Relaxed structures from a DFT study of Bi on Al's site in Al4Sb3As (P-43m)

They can include metastable forms and reference structures, such as a clean host or a free molecule. Learned potentials proposed many of the starting structures, and made any amorphous part.

A periodic cell (Al23As6BiSb18, charge +2), relaxed in r2SCAN+rVV10:
48
Lattice="-6.0351 -6.0351 6.0351 -6.0351 6.0351 6.0351 -6.0351 0 -12.0703" pbc="T T T"
Al -7.53 1.367 -7.423
Sb -8.893 -2.877 -6.228
As -6.012 0.007 -6.012
Sb -9.062 3.022 -6.028
Al -10.623 1.434 -4.587
Al -4.577 1.461 -4.57
Bi -10.581 -4.518 -4.542
Al -7.429 -1.422 -4.539
Sb -9.051 0.002 -3.027
Sb -3.03 -0.021 -3.025
Sb -12.06 3.028 -3.031
Sb -6.029 3.014 -2.997
Sb -12.267 -2.871 -2.855
Al -13.449 1.371 -1.498
Al -10.568 -1.413 -1.403
Al -4.595 -1.438 -1.437
Al -7.477 1.438 -1.444
Al -10.662 4.542 -1.388
Sb -9.049 -3.029 0.01
As -12.032 0.016 0.019
As -6.039 -0.001 -0.005
Sb -9.03 3.012 0.007
Al -13.446 -1.495 1.388
Al -7.481 -1.438 1.434
Al -4.619 1.453 1.436
Al -7.479 4.601 1.442
Al -1.498 -1.488 1.466
Al -10.59 1.457 1.466
Sb -6.046 -3.022 2.996
Sb -9.045 -0.016 3.014
Sb -3.035 0.007 2.998
Sb -12.048 3.007 3.022
Sb -6.06 3.013 3.005
Sb -14.938 -0.166 3.15
Al -7.536 -4.547 4.539
Al -4.658 -1.405 4.542
Al -4.568 4.546 4.542
Al -10.623 -1.432 4.587
Al -7.492 1.445 4.576
Al -13.455 1.484 4.642
As -6.138 5.945 5.934
Sb -9.081 -3.027 6.03
As -6.038 0.022 6.033
Sb -9.062 3.008 6.012
As -12.052 -0.004 6.052
Al -7.534 -1.407 7.406
Al -10.622 1.458 7.473
Sb -9.063 0.002 9.044

A periodic cell (Al23As6BiSb18), relaxed in r2SCAN+rVV10 with forces of up to 0.12 eV/Å left:
48
Lattice="-6.0351 -6.0351 6.0351 -6.0351 6.0351 6.0351 -6.0351 0 -12.0703" pbc="T T T"
Al -7.516 1.448 -7.489
Sb -8.885 -2.838 -6.131
As -6.019 0.054 -6.063
Sb -9.072 3.017 -6.029
Bi -10.701 -4.624 -4.668
Al -7.402 -1.37 -4.56
Al -10.63 1.441 -4.594
Al -4.597 1.473 -4.627
Sb -3.076 -0.024 -3.092
Sb -6.032 -3.013 -3.011
Sb -15.101 0.009 -3
Sb -9.047 0.015 -3.024
Sb -12.068 3.02 -3.038
Sb -12.152 -2.838 -2.849
Al -4.579 -1.46 -1.453
Al -13.485 1.443 -1.451
Al -7.481 1.456 -1.457
Al -10.569 -1.376 -1.368
Al -10.641 4.583 -1.434
Sb -9.024 -3.003 0.022
As -12.062 0.035 0.04
As -6.042 -0.019 -0.04
Sb -9.074 2.996 -0.01
Al -13.497 -1.46 1.436
Al -4.596 1.411 1.379
Al -7.502 4.547 1.444
Al -7.46 -1.434 1.462
Al -10.616 1.456 1.482
Sb -12.058 -3.021 3.013
Sb -6.041 -3.03 3.032
Sb -9.049 -0.009 3.03
Sb -3.023 -0.001 2.972
Sb -6.044 2.936 2.953
Sb -14.947 -0.074 3.157
Al -7.561 -4.624 4.506
Al -4.599 4.491 4.497
Al -10.612 -1.458 4.598
Al -4.595 -1.42 4.565
Al -7.482 1.443 4.595
Al -13.451 1.473 4.655
As -6.324 5.719 5.735
Sb -9.037 -3.032 6.027
As -6.038 -0.003 6.035
Sb -9.129 2.934 6.03
As -12.07 -0.05 6.072
Al -7.502 -1.422 7.478
Al -10.669 1.4 7.506
Al -7.572 4.487 7.455

A periodic cell (Al23As6BiSb18, charge -2), relaxed in r2SCAN+rVV10:
48
Lattice="-6.0351 -6.0351 6.0351 -6.0351 6.0351 6.0351 -6.0351 0 -12.0703" pbc="T T T"
Al -10.586 -1.428 -7.476
Al -7.456 1.429 -7.447
Sb -8.822 -2.804 -6.112
As -12.063 -0.01 -6.011
As -5.951 0.032 -6.022
Sb -9.011 2.987 -5.982
Bi -11.214 -4.214 -5.179
Al -10.621 1.444 -4.575
Al -4.552 1.475 -4.576
Al -13.532 -1.419 -4.533
Al -7.361 -1.363 -4.513
Sb -15.133 0.037 -2.964
Sb -9.035 0.015 -2.989
Sb -2.994 0.058 -2.986
Sb -12.025 2.985 -2.959
Sb -6.032 -3.021 -2.943
Sb -12.153 -2.804 -2.781
Al -10.524 4.651 -1.477
Al -4.538 -1.448 -1.439
Al -13.479 1.422 -1.399
Al -7.466 1.478 -1.436
Al -10.56 -1.364 -1.312
Sb -8.997 -3.007 0.031
As -6.018 0.001 -0.038
Sb -9.058 3.02 0.021
As -12.065 0.02 0.107
Al -4.562 1.431 1.382
Al -7.451 -1.413 1.458
Al -10.622 1.483 1.506
Al -7.505 4.575 1.497
Al -13.572 -1.382 1.562
Sb -15.185 0.162 2.943
Sb -12.063 -3.001 3.022
Sb -6.03 -2.98 3.032
Sb -9.047 0.009 3.044
Sb -2.99 0.027 2.984
Sb -6.019 2.928 2.961
Al -4.55 4.43 4.541
Al -10.637 -1.435 4.614
Al -13.559 1.365 4.588
Al -7.464 1.456 4.623
Al -7.392 -4.557 4.685
As -6.392 5.486 5.696
Sb -9.04 -2.98 6.038
As -12.114 -0.032 6.068
Sb -9.123 2.923 6.079
Al -10.701 1.416 7.522
Al -7.543 4.423 7.541

A periodic cell (Al23As6BiSb18, charge -1, atomic moments summing to 0.2 μB), relaxed in r2SCAN+rVV10 with forces of up to 0.12 eV/Å left:
48
Lattice="-6.0351 -6.0351 6.0351 -6.0351 6.0351 6.0351 -6.0351 0 -12.0703" pbc="T T T"
Al -7.51 1.43 -7.498
Sb -8.816 -2.803 -6.153
As -5.988 0.06 -6.064
As -12.068 -0.008 -6.034
Sb -9.058 2.994 -6.035
Bi -10.733 -4.494 -4.717
Al -13.519 -1.44 -4.583
Al -7.36 -1.35 -4.553
Al -10.629 1.44 -4.599
Al -4.57 1.466 -4.614
Sb -3.05 -0.025 -3.074
Sb -6.032 -3.022 -2.998
Sb -9.049 0.002 -3.032
Sb -12.068 2.995 -3.035
Sb -12.149 -2.803 -2.792
Al -4.582 -1.454 -1.457
Al -13.486 1.419 -1.455
Al -7.484 1.442 -1.463
Al -10.641 4.583 -1.446
Al -10.548 -1.355 -1.326
Sb -9.001 -3.01 0.029
As -6.037 -0.017 -0.04
Sb -9.08 2.991 -0.015
As -12.062 0.033 0.062
Al -13.504 -1.46 1.441
Al -4.578 1.414 1.375
Al -7.506 4.547 1.427
Al -7.441 -1.439 1.469
Al -10.612 1.446 1.494
Sb -6.047 2.924 2.935
Sb -12.058 -3.026 3.012
Sb -6.027 -3.046 3.047
Sb -9.039 -0.017 3.033
Sb -3.017 -0.018 2.962
Sb -14.997 -0.064 3.107
Al -7.51 -4.659 4.544
Al -4.605 4.455 4.499
Al -10.607 -1.469 4.596
Al -4.581 -1.439 4.576
Al -13.476 1.431 4.631
Al -7.473 1.445 4.598
As -6.278 5.685 5.779
Sb -9.009 -3.046 6.021
Sb -9.135 2.925 6.023
As -12.073 -0.056 6.056
Al -10.668 1.4 7.504
Al -7.564 4.45 7.45
Sb -9.076 -0.009 9.068

A periodic cell (Al23As6BiSb18, charge +1, atomic moments summing to 0.4 μB), relaxed in r2SCAN+rVV10 with forces of up to 0.12 eV/Å left:
48
Lattice="-6.0351 -6.0351 6.0351 -6.0351 6.0351 6.0351 -6.0351 0 -12.0703" pbc="T T T"
Al -7.527 1.405 -7.461
Sb -8.882 -2.852 -6.189
As -6.02 0.03 -6.04
Sb -9.073 3.014 -6.035
Bi -10.639 -4.569 -4.609
Al -7.417 -1.396 -4.552
Al -10.63 1.436 -4.595
Al -4.587 1.465 -4.6
Sb -3.058 -0.031 -3.064
Sb -9.053 0.005 -3.029
Sb -12.072 3.015 -3.039
Sb -6.031 3.01 -3.016
Sb -12.212 -2.852 -2.849
Al -13.474 1.399 -1.479
Al -7.484 1.445 -1.454
Al -4.596 -1.453 -1.449
Al -10.569 -1.396 -1.387
Al -10.662 4.558 -1.416
Sb -9.038 -3.02 0.012
As -12.052 0.021 0.027
As -6.044 -0.013 -0.023
Sb -9.062 3 -0.007
Al -13.478 -1.481 1.407
Al -7.472 -1.444 1.445
Al -4.608 1.43 1.404
Al -7.495 4.57 1.432
Al -10.607 1.452 1.472
Sb -6.046 -3.032 3.014
Sb -9.051 -0.021 3.018
Sb -3.034 -0.001 2.98
Sb -12.065 3.01 3.021
Sb -6.061 2.969 2.971
Sb -14.947 -0.128 3.154
Al -7.555 -4.594 4.517
Al -4.592 4.511 4.511
Al -10.624 -1.451 4.588
Al -4.629 -1.417 4.551
Al -7.491 1.436 4.579
Al -13.461 1.471 4.643
As -6.23 5.833 5.839
Sb -9.061 -3.032 6.023
As -6.042 0.006 6.03
Sb -9.102 2.965 6.012
As -12.063 -0.028 6.057
Al -7.52 -1.421 7.438
Al -10.649 1.428 7.487
Al -7.562 4.508 7.472
Sb -9.071 -0.001 9.05

A periodic cell (Al23As6BiSb18, charge -1, atomic moments summing to 0.4 μB), relaxed in r2SCAN+rVV10 with forces of up to 0.10 eV/Å left:
48
Lattice="-6.0351 -6.0351 6.0351 -6.0351 6.0351 6.0351 -6.0351 0 -12.0703" pbc="T T T"
Al -10.577 -1.417 -7.476
Al -7.505 1.494 -7.482
As -6.031 0.058 -6.066
Sb -9.028 -2.926 -5.978
As -12.047 0.02 -6.037
Sb -9.082 3.04 -6.002
Al -13.511 -1.378 -4.575
Al -7.452 -1.372 -4.602
Al -10.642 1.461 -4.556
Al -4.599 1.479 -4.635
Bi -10.928 -4.872 -4.506
Sb -3.082 -0.007 -3.103
Sb -6.048 -2.968 -3.007
Sb -15.095 0.045 -2.999
Sb -9.033 0.04 -3.011
Sb -12.095 3.038 -3.004
Sb -12.149 -2.759 -2.805
Al -4.571 -1.453 -1.452
Al -13.543 1.501 -1.394
Al -7.469 1.478 -1.448
Al -10.633 4.593 -1.427
Al -10.581 -1.304 -1.344
Sb -9.034 -2.973 0.021
As -6.032 -0.01 -0.038
Sb -9.071 3.001 0.012
As -12.075 0.088 0.072
Al -4.575 1.409 1.378
Al -7.491 4.566 1.441
Al -13.486 -1.44 1.451
Al -7.458 -1.425 1.464
Al -10.62 1.487 1.52
Sb -6.03 2.935 2.926
Sb -12.036 -3.012 3.02
Sb -6.019 -2.992 3.033
Sb -9.042 0.006 3.042
Sb -2.996 0.02 2.985
Sb -14.914 -0.085 3.193
Al -7.556 -4.601 4.465
Al -4.575 4.489 4.463
Al -10.589 -1.459 4.611
Al -7.467 1.461 4.594
Al -13.451 1.503 4.658
As -6.374 5.663 5.601
Sb -9 -3.026 6.043
Sb -9.105 2.959 6.038
As -12.054 -0.026 6.07
Al -7.529 4.543 7.443
Al -10.658 1.432 7.505

A periodic cell (Al23As6BiSb18, charge -1, atomic moments summing to 0.4 μB), relaxed in r2SCAN+rVV10 with forces of up to 0.12 eV/Å left:
48
Lattice="-6.0351 -6.0351 6.0351 -6.0351 6.0351 6.0351 -6.0351 0 -12.0703" pbc="T T T"
Al -10.567 -1.465 -7.487
Al -7.516 1.468 -7.497
As -6.043 0.012 -6.091
Sb -9.086 -3.016 -5.958
Sb -9.096 3.015 -6.017
Al -4.593 1.424 -4.662
Al -7.477 -1.432 -4.64
Al -10.653 1.436 -4.566
Bi -10.97 -4.963 -4.368
Sb -3.056 -0.041 -3.131
Sb -6.043 -2.994 -3.031
Sb -15.072 0.019 -3.027
Sb -9.031 0.006 -3.042
Sb -12.102 3.019 -3.02
Sb -12.181 -2.76 -2.804
Al -4.564 -1.471 -1.485
Al -7.47 1.451 -1.482
Al -10.572 -1.333 -1.368
Al -13.55 1.482 -1.4
Al -10.619 4.559 -1.447
As -6.028 -0.029 -0.069
Sb -9.035 -3.014 -0.008
As -12.067 0.06 0.048
Sb -9.066 2.961 -0.002
Al -13.467 -1.483 1.421
Al -7.461 -1.445 1.422
Al -4.568 1.378 1.364
Al -7.472 4.538 1.406
Al -10.615 1.452 1.506
Sb -6.023 2.913 2.906
Sb -12.018 -3.053 2.991
Sb -6.013 -2.999 2.987
Sb -9.034 -0.023 3.02
Sb -2.995 -0.019 2.969
Sb -14.844 -0.154 3.214
Al -7.541 -4.608 4.422
Al -4.569 4.476 4.432
Al -10.584 -1.485 4.586
Al -7.458 1.431 4.565
Al -13.42 1.472 4.651
As -6.311 5.71 5.588
Sb -8.999 -3.058 6.013
As -6.005 -0.007 6.003
Sb -9.079 2.954 6.003
As -12.018 -0.041 6.061
Al -7.499 4.548 7.404
Al -7.473 -1.405 7.454
Al -10.621 1.424 7.49

A periodic cell (Al47As12BiSb36, charge +2), relaxed in r2SCAN+rVV10:
96
Lattice="6.0351 12.0703 6.0351 6.0351 6.0351 -12.0703 -6.0351 12.0703 -6.0351" pbc="T T T"
Bi 1.487 19.58 -16.614
Al 1.381 16.603 -13.46
Al 4.59 25.583 -13.512
Sb 3.03 15.087 -12.053
Sb 3.011 21.119 -12.056
As -0.004 18.104 -12.041
Al 4.53 10.678 -10.689
Al 1.439 13.509 -10.628
Al -1.463 16.64 -10.621
Al 4.591 16.668 -10.607
Al 1.448 19.555 -10.599
Al 4.589 22.699 -10.617
Al 7.479 25.572 -10.624
Sb 0.016 15.099 -9.054
Sb 6.028 21.122 -9.056
Sb 3.016 24.139 -9.054
Sb 6.028 27.138 -9.056
Sb 3.014 12.085 -9.037
Sb 6.033 15.093 -9.048
Sb 3.02 18.109 -9.047
Sb 5.858 9.207 -8.898
Al 1.449 10.605 -7.497
Al -1.396 13.454 -7.54
Al 4.592 13.531 -7.476
Al 1.462 16.66 -7.476
Al 7.47 16.666 -7.477
Al 4.586 19.559 -7.481
Al 10.568 19.596 -7.535
Al 1.45 22.697 -7.481
Al 7.463 22.701 -7.495
Al 4.575 25.579 -7.479
Al 4.529 7.419 -7.429
Al 7.522 10.684 -7.421
Sb -2.865 15.241 -6.211
As 11.95 17.987 -6.153
Sb 9.032 15.074 -6.055
Sb 3.015 9.065 -6.018
As 0.027 12.069 -6.039
As 6.023 12.09 -6.011
Sb 3.023 15.093 -6.031
As 0.022 18.125 -6.045
As 6.027 18.108 -6.035
Sb 3.018 21.128 -6.042
Sb 9.023 21.125 -6.042
As 6.032 24.143 -6.037
Al -1.392 10.568 -4.653
Al 1.441 7.473 -4.593
Al 4.593 10.625 -4.57
Al 1.47 13.52 -4.586
Al 7.481 13.526 -4.566
Al 10.565 16.604 -4.551
Al 4.588 16.662 -4.584
Al 1.468 19.561 -4.587
Al 7.461 19.553 -4.589
Al 4.591 22.686 -4.601
Al -1.388 16.718 -4.548
Sb 3.034 6.049 -3.021
Sb 0.018 9.052 -3.006
Sb 6.037 9.057 -3.011
Sb 3.022 12.074 -3.013
Sb 0.014 15.084 -3.024
Sb 6.027 15.093 -3.016
Sb 3.016 18.103 -3.02
Sb 9.028 18.102 -3.022
Sb -0.023 21.108 -3.035
Sb 6.026 21.123 -3.021
Sb 3.011 24.136 -3.042
Sb -2.86 11.89 -2.859
Al 1.381 4.644 -1.504
Al -1.466 7.489 -1.466
Al 4.589 19.543 -1.459
Al 1.482 22.639 -1.503
Al 4.593 7.495 -1.441
Al 1.462 10.633 -1.442
Al 4.588 13.524 -1.446
Al -1.388 13.561 -1.386
Al 1.453 16.664 -1.445
Al 7.467 16.652 -1.442
As -0.005 6.064 -0.004
Sb 3.022 9.058 -0.001
As 0.022 12.062 0.024
As 6.035 12.072 -0.007
Sb 3.013 15.087 -0.005
Sb 9.047 15.088 -0.008
As -0.003 18.1 -0.002
As 6.032 18.108 -0.001
Sb 3.013 21.103 -0.005
Al 1.447 7.508 1.448
Al 4.593 10.63 1.436
Al 7.479 13.518 1.428
Al 4.574 16.666 1.43
Al 1.458 13.53 1.46
Sb 3.01 6.049 3.01
Sb 3.009 12.048 3.01
Sb 6.026 15.09 2.991
Sb 3.012 18.099 3.013

A periodic cell (Al47As12BiSb36), relaxed in r2SCAN+rVV10:
96
Lattice="6.0351 12.0703 6.0351 6.0351 6.0351 -12.0703 -6.0351 12.0703 -6.0351" pbc="T T T"
Sb -0.001 15.096 -15.096
Al 1.438 16.651 -13.5
Sb 3.047 9.035 -12.066
As 0.016 12.071 -12.07
Sb -3.011 15.088 -12.065
Sb 3.024 15.087 -12.069
As 0.008 18.111 -12.057
Sb 3.031 21.143 -12.042
Al 4.578 10.649 -10.62
Al 1.456 13.522 -10.634
Al -1.446 16.66 -10.619
Al 4.591 16.663 -10.626
Al 1.458 19.56 -10.611
Al 4.603 22.709 -10.595
Sb 3.039 6.034 -9.06
Sb 3.007 12.087 -9.052
Sb 0.016 15.086 -9.076
Sb 6.026 15.084 -9.056
Sb 3.033 18.11 -9.05
Sb 0.009 9.053 -9.05
Sb -3.022 12.068 -9.036
Sb 0.007 21.13 -9.046
Sb 6.056 21.132 -9.042
Sb 3.021 24.154 -9.038
Sb 5.948 9.232 -8.864
Al 4.574 7.478 -7.451
Al 1.453 10.625 -7.484
Al -1.414 13.513 -7.499
Al 4.587 13.519 -7.477
Al 1.464 16.646 -7.499
Al 7.472 16.65 -7.483
Al 4.603 19.562 -7.481
Al 1.459 22.697 -7.475
Al 7.506 22.688 -7.467
Al 4.601 25.594 -7.476
Al 7.517 10.706 -7.391
Sb -2.826 15.267 -6.123
As 0.056 18.128 -6.068
As 0.003 6.035 -6.022
Sb -3.021 9.061 -6.039
Sb 2.997 9.051 -6.023
As 0.015 12.076 -6.03
As 6.005 12.093 -5.981
Sb 8.979 15.018 -6.042
Sb 3.026 15.094 -6.03
As 6.041 18.108 -6.031
Sb 3.051 21.147 -6.035
Bi -4.655 13.489 -4.656
Al 1.439 7.487 -4.582
Al -1.426 10.615 -4.6
Al 4.573 10.611 -4.574
Al 1.461 13.525 -4.579
Al 10.54 16.567 -4.618
Al -1.354 16.742 -4.555
Al 4.599 16.662 -4.579
Al 1.494 19.544 -4.631
Al 7.492 19.553 -4.583
Al 4.606 22.711 -4.575
Al 7.44 13.511 -4.543
Sb -0.004 21.054 -3.094
Sb 0.009 3.002 -2.992
Sb -3.01 6.035 -3.013
Sb 3.021 6.051 -3.032
Sb 0.004 9.051 -3.013
Sb 3.022 12.075 -3.005
Sb 0.03 15.108 -3.005
Sb 6.036 15.112 -2.985
Sb -3.009 18.113 -3.01
Sb 3.037 18.118 -3.016
Sb -2.875 12.004 -2.879
Al 1.454 4.614 -1.459
Al 4.596 7.484 -1.451
Al 1.421 22.602 -1.533
Al -1.445 7.485 -1.446
Al 1.447 10.628 -1.446
Al 4.591 13.526 -1.434
Al -1.395 13.568 -1.397
Al 1.476 16.675 -1.435
Al 7.499 16.677 -1.433
Al -1.441 19.558 -1.444
Al 4.598 19.559 -1.437
As 0.008 6.041 0.005
Sb 3.017 9.049 -0.012
As 0.012 12.074 0.01
As 6.042 12.071 0.004
Sb 3.029 15.097 0.016
As 0.008 18.109 0.006
Al 4.588 10.615 1.435
Al 1.437 13.526 1.434
Al 1.456 7.489 1.453
Al 7.49 13.519 1.454
Al 4.605 16.653 1.467
Al 1.456 19.555 1.453
Sb 2.963 12.044 2.962
Al 4.517 13.47 4.513
As 5.749 11.754 5.746

A periodic cell (Al47As12BiSb36, charge +1, atomic moments summing to 0.4 μB), relaxed in r2SCAN+rVV10 with forces of up to 0.11 eV/Å left:
96
Lattice="6.0351 12.0703 6.0351 6.0351 6.0351 -12.0703 -6.0351 12.0703 -6.0351" pbc="T T T"
Al 1.419 16.63 -13.482
Sb 3.021 9.052 -12.073
As 0.008 12.075 -12.072
Sb 3.028 15.087 -12.06
As -0.001 18.104 -12.055
Sb 3.023 21.133 -12.05
Al 4.556 10.665 -10.65
Al 1.45 13.52 -10.63
Al -1.455 16.653 -10.619
Al 4.591 16.668 -10.62
Al 1.45 19.557 -10.614
Al 4.595 22.706 -10.608
Sb -0.001 9.055 -9.053
Sb 0.017 15.097 -9.067
Sb 6.03 15.087 -9.057
Sb 3.024 18.114 -9.054
Sb 0.007 21.128 -9.051
Sb 6.041 21.128 -9.052
Sb 6.034 27.16 -9.058
Sb 3.01 12.089 -9.047
Sb 3.018 24.148 -9.046
Sb 5.91 9.219 -8.885
Al 1.453 10.618 -7.494
Al -1.404 13.489 -7.52
Al 4.589 13.527 -7.479
Al 1.463 16.657 -7.489
Al 7.465 16.66 -7.483
Al 4.595 19.56 -7.484
Al 1.452 22.699 -7.48
Al 7.484 22.697 -7.483
Al 4.59 25.589 -7.479
Al 4.554 7.455 -7.442
Al 7.521 10.695 -7.408
Sb -2.845 15.257 -6.167
Sb 9.004 15.046 -6.059
As 0.038 18.13 -6.056
Sb 3.02 3.021 -6.039
As 0.001 6.04 -6.03
Sb 3.006 9.062 -6.022
As 0.018 12.069 -6.039
As 6.017 12.095 -5.999
Sb 3.021 15.092 -6.031
As 6.035 18.112 -6.031
Sb 3.034 21.139 -6.043
Al 1.444 7.484 -4.589
Al -1.409 10.595 -4.619
Al 4.584 10.621 -4.575
Bi -4.595 13.523 -4.598
Al 1.459 13.521 -4.587
Al 7.462 13.522 -4.556
Al 10.548 16.583 -4.587
Al -1.371 16.731 -4.552
Al 4.591 16.663 -4.585
Al 1.481 19.557 -4.61
Al 7.481 19.558 -4.587
Al 4.599 22.7 -4.591
Sb -0.021 21.082 -3.068
Sb 0 3.016 -3.017
Sb -3.014 6.033 -3.017
Sb 3.027 6.054 -3.029
Sb 0.016 9.051 -3.012
Sb 3.019 12.077 -3.014
Sb 0.023 15.098 -3.015
Sb 6.029 15.104 -3.003
Sb 3.026 18.113 -3.02
Sb 9.053 18.103 -3.022
Sb 3.015 24.139 -3.021
Sb -2.867 11.956 -2.87
Al 1.423 4.631 -1.482
Al -1.454 7.491 -1.458
Al 1.451 22.618 -1.524
Al 4.594 7.491 -1.449
Al 1.453 10.632 -1.446
Al 4.588 13.525 -1.442
Al -1.39 13.565 -1.392
Al 1.465 16.671 -1.442
Al 7.481 16.665 -1.439
Al -1.441 19.549 -1.443
Al 4.592 19.554 -1.447
As -0.003 6.05 -0.005
Sb 3.016 9.052 -0.008
As 0.019 12.072 0.016
As 6.041 12.077 -0.001
Sb 3.022 15.093 0.004
As 0.006 18.105 0.004
Sb 3.015 21.125 -0.004
Al 1.448 7.494 1.445
Al 4.589 10.624 1.428
Al 1.449 13.529 1.446
Al 7.486 13.524 1.442
Al 4.59 16.662 1.446
Al 1.452 19.55 1.45
Sb 3.018 6.049 3.016
Sb 2.984 12.042 2.982
Al 4.519 13.52 4.517
As 5.827 11.855 5.825

A periodic cell (Al23As6BiSb18, charge +2), relaxed in HSE06 with forces of up to 0.11 eV/Å left:
48
Lattice="-6.0351 -6.0351 6.0351 -6.0351 6.0351 6.0351 -6.0351 0 -12.0703" pbc="T T T"
Al -7.534 1.376 -7.434
Sb -8.91 -2.891 -6.203
As -6.014 0.012 -6.017
Sb -9.062 3.02 -6.027
Al -10.62 1.435 -4.584
Al -4.568 1.463 -4.567
Bi -10.585 -4.537 -4.549
Al -7.433 -1.419 -4.537
Sb -9.052 0.002 -3.025
Sb -3.026 -0.018 -3.023
Sb -12.06 3.022 -3.028
Sb -6.029 3.012 -3.004
Sb -12.239 -2.888 -2.875
Al -13.459 1.377 -1.497
Al -10.567 -1.414 -1.406
Al -4.591 -1.443 -1.443
Al -7.48 1.442 -1.449
Al -10.658 4.54 -1.393
Sb -9.048 -3.025 0.007
As -12.038 0.017 0.02
As -6.039 -0.003 -0.005
Sb -9.032 3.011 0.005
Al -13.455 -1.495 1.396
Al -7.485 -1.44 1.44
Al -4.613 1.456 1.437
Al -7.481 4.595 1.447
Al -1.5 -1.492 1.474
Al -10.587 1.46 1.473
Sb -6.044 -3.018 3
Sb -9.044 -0.013 3.018
Sb -3.035 0.009 2.998
Sb -12.053 3.01 3.02
Sb -6.053 3.012 3.007
Sb -14.953 -0.144 3.14
Al -7.537 -4.543 4.536
Al -4.651 -1.409 4.537
Al -4.561 4.542 4.537
Al -10.62 -1.44 4.58
Al -13.459 1.486 4.639
Al -7.495 1.451 4.572
As -6.132 5.949 5.94
Sb -9.076 -3.022 6.03
As -6.039 0.017 6.031
Sb -9.062 3.01 6.018
As -12.05 -0.006 6.051
Al -7.536 -1.41 7.416
Al -10.621 1.464 7.479
Sb -9.064 0.006 9.044

A periodic cell (Al23As6BiSb18, charge +1, net moment 1 μB), relaxed in HSE06:
48
Lattice="-6.0351 -6.0351 6.0351 -6.0351 6.0351 6.0351 -6.0351 0 -12.0703" pbc="T T T"
Al -7.53 1.407 -7.464
Sb -8.882 -2.852 -6.189
As -6.02 0.03 -6.04
Sb -9.073 3.014 -6.035
Bi -10.636 -4.566 -4.605
Al -10.626 1.438 -4.591
Al -4.584 1.467 -4.596
Al -7.42 -1.399 -4.548
Sb -3.058 -0.031 -3.064
Sb -9.053 0.006 -3.029
Sb -12.072 3.015 -3.039
Sb -6.031 3.01 -3.016
Sb -12.212 -2.852 -2.849
Al -4.592 -1.456 -1.453
Al -13.477 1.401 -1.482
Al -7.487 1.447 -1.457
Al -10.566 -1.4 -1.39
Al -10.658 4.555 -1.42
Sb -9.038 -3.02 0.012
As -12.052 0.021 0.027
As -6.044 -0.013 -0.023
Sb -9.062 3.001 -0.007
Al -13.481 -1.484 1.41
Al -7.475 -1.447 1.449
Al -4.605 1.433 1.407
Al -7.499 4.567 1.435
Al -10.603 1.455 1.476
Sb -6.046 -3.032 3.015
Sb -9.051 -0.021 3.018
Sb -3.034 0 2.981
Sb -12.064 3.01 3.021
Sb -6.06 2.969 2.971
Sb -14.947 -0.128 3.154
Al -7.559 -4.591 4.513
Al -4.626 -1.42 4.547
Al -4.588 4.508 4.507
Al -10.621 -1.454 4.584
Al -7.495 1.438 4.575
Al -13.464 1.474 4.639
As -6.23 5.833 5.839
Sb -9.061 -3.032 6.022
As -6.042 0.005 6.029
Sb -9.102 2.966 6.012
As -12.063 -0.028 6.057
Al -7.523 -1.424 7.442
Al -10.645 1.43 7.49
Al -7.565 4.504 7.476
Sb -9.071 0 9.05

A periodic cell (Al23As6BiSb18), relaxed in HSE06:
48
Lattice="-6.0351 -6.0351 6.0351 -6.0351 6.0351 6.0351 -6.0351 0 -12.0703" pbc="T T T"
Al -7.519 1.453 -7.488
Sb -8.881 -2.836 -6.132
As -6.015 0.052 -6.065
Sb -9.077 3.022 -6.033
Bi -10.678 -4.607 -4.648
Al -7.406 -1.373 -4.559
Al -10.624 1.446 -4.59
Al -4.588 1.472 -4.622
Sb -3.078 -0.024 -3.088
Sb -6.034 -3.014 -3.011
Sb -15.107 0.004 -2.994
Sb -9.049 0.012 -3.025
Sb -12.071 3.021 -3.044
Sb -12.153 -2.835 -2.849
Al -4.582 -1.463 -1.457
Al -13.489 1.447 -1.459
Al -7.487 1.455 -1.462
Al -10.573 -1.377 -1.373
Al -10.636 4.573 -1.439
Sb -9.027 -3.003 0.017
As -12.066 0.036 0.043
As -6.042 -0.018 -0.035
Sb -9.07 2.997 -0.006
Al -13.5 -1.467 1.441
Al -4.59 1.416 1.386
Al -7.504 4.551 1.446
Al -7.465 -1.442 1.465
Al -10.613 1.46 1.485
Sb -6.049 2.934 2.949
Sb -12.055 -3.024 3.014
Sb -6.043 -3.032 3.035
Sb -9.05 -0.01 3.026
Sb -3.018 0.001 2.973
Sb -14.946 -0.076 3.16
Al -7.56 -4.634 4.506
Al -4.618 4.489 4.496
Al -10.608 -1.461 4.593
Al -4.589 -1.422 4.558
Al -7.488 1.441 4.587
Al -13.457 1.47 4.651
As -6.316 5.728 5.747
Sb -9.033 -3.035 6.023
As -6.036 -0.003 6.034
Sb -9.129 2.935 6.025
As -12.064 -0.045 6.072
Al -7.575 4.487 7.446
Al -7.508 -1.422 7.482
Al -10.659 1.408 7.511
